formula & symmetry & theory & result \\
\hline
gurimite (V$_2$Ba$_3$O$_8$) & - & r²SCAN & Ba-projected mean phonon frequency 95 1/cm; V-projected mean phonon frequency 426 1/cm; O-projected mean phonon frequency 395 1/cm \\
C12H16AgBF4N4O2 & P-4 & r²SCAN+rVV10 & Ag-projected mean phonon frequency 69 1/cm; B-projected mean phonon frequency 904 1/cm; C-projected mean phonon frequency 810 1/cm; O-projected mean phonon frequency 532 1/cm; N-projected mean phonon frequency 532 1/cm; H-projected mean phonon frequency 1689 1/cm \\